tungsten diselenide in P63/mmc, temperature: 600, bands: hse06, carriers: holes, doping: 19 by strained cells' stresses (r2SCAN+rVV10) → longitudinal modulus, as AMSET was given it 103 GPa
ScSbTe3 in Pnma by strained cells' stresses (r2SCAN+rVV10) → longitudinal modulus, as AMSET was given it 47 GPa
ZnAs2Cl2 in R-3m, temperature: 900, bands: hse06, carriers: electrons, doping: 19 by strained cells' stresses (r2SCAN+D4) → longitudinal modulus, as AMSET was given it 44 GPa
In2Te4S in P-1, temperature: 300, bands: hse06, carriers: electrons, doping: 19 by strained cells' stresses (r2SCAN+rVV10) → longitudinal modulus, as AMSET was given it 35 GPa
CsInSb4 in Pnma, temperature: 600, bands: hse06, carriers: electrons, doping: 19 by strained cells' stresses (r2SCAN+rVV10) → longitudinal modulus, as AMSET was given it 43 GPa
Ag2ZnSiTe4 in I-42m, temperature: 600, bands: hse06, carriers: holes, doping: 19 by strained cells' stresses (r2SCAN) → longitudinal modulus, as AMSET was given it 69 GPa
stannite-type Cu2CdSiTe4, temperature: 900, bands: hse06, carriers: electrons, doping: 19 by strained cells' stresses (r2SCAN) → longitudinal modulus, as AMSET was given it 85 GPa
MgGa2GeSb4 in I-42m, temperature: 600, bands: hse06, carriers: electrons, doping: 19 by strained cells' stresses (r2SCAN+rVV10) → longitudinal modulus, as AMSET was given it 86 GPa
NaBiTeSe in R3m, temperature: 300, bands: hse06, carriers: holes, doping: 19 by strained cells' stresses (r2SCAN+rVV10) → longitudinal modulus, as AMSET was given it 64 GPa
RhAsSe in P213, temperature: 600, bands: hse06, carriers: electrons, doping: 19 by strained cells' stresses (r2SCAN) → longitudinal modulus, as AMSET was given it 266 GPa
KTlIn2Se4 in I422, temperature: 600, bands: hse06, carriers: electrons, doping: 19 by strained cells' stresses (r2SCAN+rVV10) → longitudinal modulus, as AMSET was given it 52 GPa
Ga3AlO6 in R3, temperature: 300, carriers: electrons, doping: 19 by r²SCAN → longitudinal modulus, as AMSET was given it 392 GPa
Cu6HfTaTe7I in Cm by strained cells' stresses (r2SCAN+rVV10) → longitudinal modulus, as AMSET was given it 65 GPa
tetragonal zinc phosphide, temperature: 900, bands: hse06, carriers: holes, doping: 19 by strained cells' stresses (r2SCAN) → longitudinal modulus, as AMSET was given it 126 GPa
Bi6TeO12 in R-3, temperature: 900, carriers: electrons, doping: 19 by r²SCAN → longitudinal modulus, as AMSET was given it 105 GPa
CsSn2GeSb3 in Pnma, temperature: 900, bands: hse06, carriers: electrons, doping: 19 by strained cells' stresses (r2SCAN) → longitudinal modulus, as AMSET was given it 32 GPa
ordered TlIn0.5Ga0.5Te2 in P4/nbm, temperature: 600, carriers: electrons, doping: 19 by strained cells' stresses (r2SCAN+rVV10) → longitudinal modulus, as AMSET was given it 49 GPa
NaMgSb in P4/nmm, temperature: 900, bands: hse06, carriers: holes, doping: 19 by strained cells' stresses (r2SCAN+rVV10) → longitudinal modulus, as AMSET was given it 55 GPa
K2PbUO6 in Fm-3m, temperature: 900, bands: hse06, carriers: electrons, doping: 19 by strained cells' stresses (r2SCAN) → longitudinal modulus, as AMSET was given it 217 GPa
ordered Cu2Cd0.5Zn0.5O4 in I-4, temperature: 900, bands: hse06, carriers: electrons, doping: 19 by strained cells' stresses (r2SCAN) → longitudinal modulus, as AMSET was given it 227 GPa
Cu2HfSe3 in C2/m, temperature: 600, bands: hse06, carriers: holes, doping: 19 by strained cells' stresses (r2SCAN+rVV10) → longitudinal modulus, as AMSET was given it 97 GPa
Ag6Sn9GeP12 in I-4, temperature: 900, bands: hse06, carriers: electrons, doping: 19 by strained cells' stresses (r2SCAN) → longitudinal modulus, as AMSET was given it 101 GPa
In3AsSe3 in Cm by strained cells' stresses (r2SCAN+rVV10) → longitudinal modulus, as AMSET was given it 56 GPa
BiGa2Ge4SbTe12 in P1, temperature: 600, bands: hse06, carriers: holes, doping: 19 by strained cells' stresses (r2SCAN+rVV10) → longitudinal modulus, as AMSET was given it 47 GPa